HfZrO (Cmmm) by r2SCAN+D3(BJ)-ATM => cell volume per atom 15.6 A^3/atom
RuZn3Cd3 (C2/m) by PET-OMat-S (machine-learned potential) => cell volume per atom 18.4 A^3/atom